Computed values

According to DFT-PBE, ordered W0.5Mo0.5 (space group Cmme, #67) (-2% (010) biaxial strain) has a density of electronic states g(E) within roughly 0.2 eV on either side of the Fermi level of 0.555 states/eV per atom, a mean carrier speed at the Fermi energy of 7.184 10⁵ m/s, a strain energy of 19.82 meV/atom and an average in-plane stress (σxx + σyy)/2 (tensile > 0) of -10.47 GPa.
At the AM05 level, ordered Sn0.125Ge0.875 (space group Pmm2, #25) (remark: doubtful) shows a density of electronic states g(E) within roughly 0.2 eV on either side of the Fermi level of 0.033 states/eV per atom.